Simulation summary

Crystal; System; Theory; Remark; Result
N_O in a-Ga2O3; O site, first coordination shell in the undefected structure: 3 Ga at 1.81, 1.89, 1.90 Å; r²SCAN; "a learned potential made the glass; not checked against measurements, and a related check on crystals missed; a single hole may be bound too weakly; one site in one model"; "transition level below conduction band (+1/0) 1.26 eV; transition level below conduction band (0/-1) 1.03 eV; transition level above valence band (+1/0) 1.24 eV; transition level above valence band (0/-1) 1.48 eV"
oxygen interstitial defect in amorphous In-Ga-Zn oxide of metal composition In:Ga:Zn = 2:1:3; at a site where it rests at charge 0 as a peroxide ion, with O bonded to Zn at 2.14 Å, In at 2.27 Å, In at 2.34 Å, and O bonded to Zn at 2.06 Å, Zn at 2.07 Å, Ga at 2.23 Å; HISS; "a learned potential made the glass; not checked against measurements, and a related check on crystals missed; a single hole may be bound too weakly; one site in one model"; "transition level below conduction band (0/-1) -0.03 eV; transition level above valence band (0/-1) 3.16 eV"
one Cl atom replacing one O atom in a-InGaZnO4 at a reduced density of 5.53 g/cm³; O site with Ga–O = 1.86 Å, Zn–O = 1.96 Å and In–O = 2.11 Å before defect formation; HSE06; "a learned potential made the glass; not checked against measurements; one site in one model"; transition level below conduction band (+1/-1) -0.24 eV
O_i defect in amorphous In-Ga oxide, cation ratio In:Ga = 1:2; site with a peroxide configuration at q = 0, O–Ga = 1.83 Å and O–In = 2.26 Å on one O, O–In = 2.14 and 2.45 Å on the other; HSE06; "a learned potential made the glass; not checked against measurements, and a related check on crystals missed; the RPA puts such levels lower in energy; one site in one model; includes a lasting rearrangement of the glass"; transition level below conduction band (0/-2) 1.19 eV
one N atom replacing one O atom in amorphous In-Ga-Zn oxide (In:Ga:Zn atomic ratio 2:1:2); O site with d(O–Zn) = 1.97 Å and d(O–In) = 2.04, 2.09 Å in the defect-free cell; HSE06; "a learned potential made the glass; not checked against measurements, and a related check on crystals missed; the RPA puts such levels lower in energy; one site in one model"; transition level below conduction band (+1/-1) 0.44 eV
oxygen vacancy in amorphous In–Ga–Zn–O (In:Ga:Zn = 3:1:1); simulation cell of 168 atoms, sample ID 2; DD-PBE0; "a learned potential made the glass; not checked against measurements"; transition level below conduction band (+2/0, between each charge's most stable site) -0.52 eV
interstitial H in amorphous In-Ga oxide (In:Ga = 2:1); mean over samples; HSE06; "a learned potential made the glass; not checked against measurements; the RPA puts such levels lower in energy; some of its traps are shallow in r2SCAN, and may ionise in a larger cell"; transition level below conduction band (+1/-1, between each charge's most stable site) -0.81 eV
N_O in a-In2O3; 4-fold O site, pre-defect In–O distances 2.09/2.14/2.21/2.27 Å; HSE06; "a learned potential made the glass; not checked against measurements, and a related check on crystals missed; the RPA puts such levels lower in energy; one site in one model"; transition level below conduction band (+1/-1) 0.31 eV
H_i defect in amorphous Ga-Zn oxide, cation ratio Ga:Zn = 1:2; simulation cell of 156 atoms, sample ID 4; DD-PBE0; "a learned potential made the glass; not checked against measurements"; "transition level below conduction band (+1/-1, between each charge's most stable site, counting only the hydride at -1) 0.00 eV; transition level below conduction band (+1/-1, between each charge's most stable site) 0.00 eV"
one N atom replacing one O atom in amorphous In-Ga-Zn oxide (In:Ga:Zn atomic ratio 1:1:4); at the oxygen position bound to zinc at 1.91, 1.95 and 1.96 Å and to indium at 2.18 Å before defect formation; HSE06; "a learned potential made the glass; not checked against measurements, and a related check on crystals missed; a single hole may be bound too weakly; one site in one model"; "transition level below conduction band (+1/0) 1.09 eV; transition level below conduction band (0/-1) 0.55 eV; transition level above valence band (+1/0) 1.29 eV; transition level above valence band (0/-1) 1.83 eV"
O_i defect in amorphous In-Zn oxide, cation ratio In:Zn = 1:3; at a site where it rests at charge 0 as a peroxide ion, with O bonded to Zn at 1.98 Å, In at 2.18 Å, and O bonded to Zn at 1.94 Å, Zn at 2.08 Å, In at 2.27 Å; HISS; "a learned potential made the glass; not checked against measurements, and a related check on crystals missed; a single hole may be bound too weakly; one site in one model"; "transition level below conduction band (-1/-2) 1.60 eV; transition level above valence band (-1/-2) 1.34 eV"
N_O in amorphous Ga-Zn oxide (Ga:Zn = 1:5); O site with d(O–Ga) = 1.81 Å and d(O–Zn) = 1.86, 1.92 Å in the defect-free cell; r²SCAN; "a learned potential made the glass; not checked against measurements, and a related check on crystals missed; a single hole may be bound too weakly; one site in one model; includes a lasting rearrangement of the glass"; "transition level below conduction band (+1/0) 0.26 eV; transition level above valence band (+1/0) 1.06 eV"
interstitial H in amorphous In-Ga-Zn oxide (In:Ga:Zn = 1:1:2); 162-atom sample no. 7; HSE06; "a learned potential made the glass; not checked against measurements; the RPA puts such levels lower in energy; corrected for the glass's own relaxation"; "transition level below conduction band (+1/-1, between each charge's most stable site, counting only the hydride at -1) -0.74 eV; transition level below conduction band (+1/-1, between each charge's most stable site) -0.52 eV"
one N atom replacing one O atom in amorphous In-Ga-Zn oxide (In:Ga:Zn atomic ratio 3:2:1); on the oxygen site formerly bound to gallium at 1.91 Å, indium at 2.17 and 2.21 Å and zinc at 2.24 Å; HSE06 (relaxed in HSE06); "a learned potential made the glass; not checked against measurements, and a related check on crystals missed; one site in one model"; "transition level below conduction band (+1/0) 1.07 eV; transition level below conduction band (0/-1) 0.95 eV; transition level above valence band (+1/-1) 1.48 eV; transition level above valence band (+1/0) 1.42 eV; transition level above valence band (0/-1) 1.54 eV"
N_O in amorphous In-Zn oxide (In:Zn = 1:5); 4-fold O site, pre-defect Zn–O distances 1.96/1.99/2.01/2.09 Å; HISS; "a learned potential made the glass; not checked against measurements, and a related check on crystals missed; one site in one model"; "transition level below conduction band (+1/-1) 0.90 eV; transition level above valence band (+1/-1) 2.13 eV"
one F atom replacing one O atom in amorphous In-Ga-Zn oxide (In:Ga:Zn atomic ratio 2:1:1); O site with Ga–O = 1.79 Å, Zn–O = 1.93 Å and In–O = 2.08 Å before defect formation; r²SCAN; "a learned potential made the glass; not checked against measurements; one site in one model; in a larger cell the conduction band may take its electrons"; transition level below conduction band (+1/-1) -1.43 eV
F_O in amorphous In-Ga oxide (In:Ga = 3:1); O site with d(O–Ga) = 1.82 Å and d(O–In) = 2.23, 2.24 Å in the defect-free cell; HISS; "a learned potential made the glass; not checked against measurements; one site in one model"; transition level below conduction band (+1/-1) -1.18 eV
interstitial O in amorphous In-Ga-Zn oxide (In:Ga:Zn = 1:2:1); at a site where it rests at charge 0 as a peroxide ion, with O bonded to In at 2.11 Å, Zn at 2.11 Å, and O bonded to Ga at 1.85 Å, In at 2.32 Å; HSE06 (relaxed in HSE06); "a learned potential made the glass; not checked against measurements, and a related check on crystals missed; one site in one model"; "transition level below conduction band (0/-1) 1.05 eV; transition level below conduction band (-1/-2) 1.69 eV; transition level above valence band (0/-2) 1.55 eV; transition level above valence band (0/-1) 1.87 eV; transition level above valence band (-1/-2) 1.23 eV"
one N atom replacing one O atom in amorphous In-Ga-Zn oxide (In:Ga:Zn atomic ratio 1:3:2); on the oxygen site formerly bound to gallium at 1.79 Å, zinc at 1.94 and 2.10 Å and indium at 2.41 Å; HSE06 (relaxed in HSE06); "a learned potential made the glass; not checked against measurements, and a related check on crystals missed; one site in one model"; "transition level below conduction band (0/-1) 1.05 eV; transition level above valence band (0/-1) 1.80 eV"
oxygen vacancy in amorphous In–Ga–Zn–O (In:Ga:Zn = 3:1:2); site mean; HSE06; "a learned potential made the glass; not checked against measurements; the RPA puts such levels lower in energy; leaves out sites that trap nothing, so probably too deep for the whole film; some of its traps are shallow in r2SCAN, and may ionise in a larger cell"; "transition level below conduction band (+2/0) -0.33 eV; transition level below conduction band (+2/0, after any downhill hop at each charge) -0.48 eV; transition level below conduction band (+2/0, with both charges kept at one site) -0.17 eV"
one F atom replacing one O atom in amorphous In-Ga-Zn oxide (In:Ga:Zn atomic ratio 5:1:6); on the oxygen site formerly bound to zinc at 1.97 and 2.33 Å and to indium at 2.05 and 2.12 Å; HISS; "a learned potential made the glass; not checked against measurements; one site in one model; includes a lasting rearrangement of the glass"; transition level below conduction band (+1/-1) -1.16 eV
N_O in amorphous In-Zn oxide (In:Zn = 1:1); parent site O, CN = 4: Zn (1.93 Å), In (2.11, 2.13, 2.62 Å); HSE06 (relaxed in HSE06); "a learned potential made the glass; not checked against measurements, and a related check on crystals missed; one site in one model"; "transition level below conduction band (+1/0) 0.65 eV; transition level below conduction band (0/-1) 0.65 eV; transition level above valence band (+1/-1) 1.31 eV; transition level above valence band (+1/0) 1.31 eV; transition level above valence band (0/-1) 1.31 eV"
interstitial O2 in amorphous InGaZnO_x (In:Ga:Zn = 1:4:1); site bordering a void, geometry at charge 0: spin-triplet O2, one O without metal bonds, the other with d(O–In) = 2.62 Å; HSE06; "a learned potential made the glass; not checked against measurements, and a related check on crystals missed; one site in one model"; transition level below conduction band (-1/-2) 0.84 eV
N_O in amorphous In-Ga oxide (In:Ga = 1:1); O site with d(O–Ga) = 1.81 Å and d(O–In) = 2.05, 2.21 Å in the defect-free cell; DD-PBE0; "a learned potential made the glass; not checked against measurements, and a related check on crystals missed; a single hole may be bound too weakly; one site in one model"; "transition level below conduction band (+1/0) 1.11 eV; transition level below conduction band (0/-1) 1.25 eV; transition level above valence band (+1/0) 2.42 eV; transition level above valence band (0/-1) 2.28 eV"
O_i defect in amorphous In-Zn oxide, cation ratio In:Zn = 2:1; at a site where it rests at charge 0 as a peroxide ion, with O bonded to In at 2.18 Å, In at 2.28 Å, In at 2.38 Å, In at 2.59 Å, and O bonded to In at 2.23 Å, In at 2.33 Å, In at 2.49 Å; HISS; "a learned potential made the glass; not checked against measurements, and a related check on crystals missed; a single hole may be bound too weakly; one site in one model; a lower form of another sort isn't counted"; "transition level below conduction band (0/-1) 0.66 eV; transition level below conduction band (-1/-2) 1.50 eV; transition level above valence band (0/-1) 2.12 eV; transition level above valence band (-1/-2) 1.27 eV"
interstitial O2 in amorphous InGaZnO_x (In:Ga:Zn = 2:3:1); site: beside a void, species at charge 0: triplet O2, metal bonds: In at 2.56 Å for one O, none for the other O; HSE06 (relaxed in HSE06); "a learned potential made the glass; not checked against measurements, and a related check on crystals missed; one site in one model"; "transition level below conduction band (0/-2) 0.70 eV; transition level below conduction band (0/-1) 0.59 eV; transition level below conduction band (-1/-2) 0.82 eV"
self-trapped holes (a peroxide at charge +2) in amorphous In-Ga oxide (In:Ga = 1:5); on atoms within a few Å of an O site at the top of the valence band, originally bonded to Ga at 1.77 Å, Ga at 1.81 Å; HISS; "a learned potential made the glass; not checked against measurements, and a related check on crystals missed; a single hole may be bound too weakly; one site in one model"; "transition level below conduction band (+2/+1) 2.16 eV; transition level below conduction band (+1/0) 2.75 eV; transition level above valence band (+2/+1) 1.62 eV; transition level above valence band (+1/0) 1.03 eV"
one N atom replacing one O atom in amorphous In-Ga-Zn oxide (In:Ga:Zn atomic ratio 4:2:3); O site with d(O–Zn) = 1.90 Å and d(O–In) = 2.05, 2.19 Å in the defect-free cell; DD-PBE0; "a learned potential made the glass; not checked against measurements, and a related check on crystals missed; a single hole may be bound too weakly; one site in one model; may include the glass's own relaxation"; "transition level below conduction band (+1/0) 0.83 eV; transition level below conduction band (0/-1) 1.01 eV; transition level above valence band (+1/0) 2.27 eV; transition level above valence band (0/-1) 2.08 eV"
hydrogen interstitial defect in amorphous In-Sn-Zn oxide of metal composition In:Sn:Zn = 3:1:2; simulation cell of 145 atoms, sample ID 1; HISS; "a learned potential made the glass; not checked against measurements"; "transition level below conduction band (+1/-1, between each charge's most stable site, counting only the hydride at -1) -0.83 eV; transition level below conduction band (+1/-1, between each charge's most stable site) -0.32 eV"
N_O in amorphous Ga-Zn oxide (Ga:Zn = 5:1); O site, first coordination shell in the undefected structure: 3 Ga at 1.86, 1.89, 1.98 Å; DD-PBE0; "a learned potential made the glass; not checked against measurements, and a related check on crystals missed; one site in one model; may include the glass's own relaxation"; "transition level below conduction band (+1/-1) 2.32 eV; transition level above valence band (+1/-1) 2.32 eV"
interstitial O in amorphous In-Zn oxide (In:Zn = 5:1); at a site where it rests at charge 0 as a peroxide ion, with O bonded to Zn at 1.95 Å, In at 2.36 Å, and O bonded to Zn at 2.12 Å, In at 2.15 Å; HSE06; "a learned potential made the glass; not checked against measurements, and a related check on crystals missed; the RPA puts such levels lower in energy; one site in one model"; transition level below conduction band (0/-2) 0.30 eV